Simulation summary

Task: estimate the r2SCAN+rVV10 with HSE06 band edges result for MoS$_2$(0001) (P6$_3$/mmc) covered by Nb$_2$O$_5$(100) (C2/c).
Answer: valence band offset of the film with respect to the substrate -2.87 eV and conduction band offset of the film with respect to the substrate -0.208 eV

Q: What does r2SCAN+rVV10 with HSE06 band edges give for Si(111) (Fd-3m) covered by SiO$_2$(100) (P4$_1$2$_1$2), fit 2?
A: The valence band offset of the film with respect to the substrate is -3.68 eV and the conduction band offset of the film with respect to the substrate is 2.76 eV.
In experiments on the interface of Si with SiO2 (amorphous), the conduction band offset is 3.14 eV (SiO2's edge is the higher, film, thermal oxide on silicon, photoemission). In experiments on the interface of SiO2 with Si, the valence band offset is 4.5 eV (Si's edge is the higher, approximate, thermally grown amorphous oxide).

Q: What does r2SCAN+rVV10 with HSE06 band edges give for I41/amd TiO2(112) on F-43m AlP(110), fit 2?
A: The valence band offset of the film with respect to the substrate is -2.54 eV and the conduction band offset of the film with respect to the substrate is -1.21 eV.

Q: What does r2SCAN+rVV10 with HSE06 band edges give for ScAl$_3$N$_4$(010) (Cm) [wurtzite (11-20)] covered by SiO$_2$(10-10) (P3$_2$21)?
A: The valence band offset of the film with respect to the substrate is -2.77 eV and the conduction band offset of the film with respect to the substrate is 0.0573 eV.

Q: What does r2SCAN+rVV10 with HSE06 band edges give for Mg$_4$Nb$_2$O$_9$(0001) (P-3c1) covered by CdBr$_2$(0001) (P6$_3$mc) [4H polytype]?
A: The valence band offset of the film with respect to the substrate is -1.36 eV and the conduction band offset of the film with respect to the substrate is -2.72 eV.

Q: What does r2SCAN+rVV10 with HSE06 band edges give for Bi$_2$Al$_4$O$_9$(010) (Pbam) covered by Ga$_2$O$_3$(100) (C2/m)?
A: The valence band offset of the film with respect to the substrate is -0.765 eV and the conduction band offset of the film with respect to the substrate is -0.457 eV.

Q: What does r2SCAN+rVV10 with HSE06 band edges give for Bi$_2$In$_4$S$_9$(100) (P2$_1$/m) covered by NaCl(100) (Fm-3m)?
A: The valence band offset of the film with respect to the substrate is -1.09 eV and the conduction band offset of the film with respect to the substrate is 3.29 eV.

Task: estimate the r2SCAN+rVV10 with HSE06 band edges result for LaGaO$_3$(100) (Pnma) covered by MgF$_2$(100) (P4$_2$/mnm).
Answer: valence band offset of the film with respect to the substrate -2.41 eV and conduction band offset of the film with respect to the substrate 1.72 eV

Task: estimate the r2SCAN+rVV10 with HSE06 band edges result for MgWO$_4$(010) (P2/c) covered by SiO$_2$(01-11) (P3$_2$21).
Answer: valence band offset of the film with respect to the substrate -0.726 eV and conduction band offset of the film with respect to the substrate 2.32 eV

Q: What does r2SCAN+rVV10 with HSE06 band edges give for CdS(110) (F-43m) covered by PbF$_2$(110) (Fm-3m)?
A: The valence band offset of the film with respect to the substrate is -1.57 eV and the conduction band offset of the film with respect to the substrate is 1.75 eV.

Q: What does r2SCAN+rVV10 with HSE06 band edges give for BaMg$_2$As$_2$(0001) (P-3m1) covered by CaF$_2$(111) (Fm-3m)?
A: The valence band offset of the film with respect to the substrate is -5.86 eV and the conduction band offset of the film with respect to the substrate is 2.06 eV.

Task: estimate the r2SCAN+rVV10 with HSE06 band edges result for Sr$_4$P$_2$O(001) (I4/mmm) covered by CaO(100) (Fm-3m).
Answer: valence band offset of the film with respect to the substrate -2.49 eV and conduction band offset of the film with respect to the substrate 0.913 eV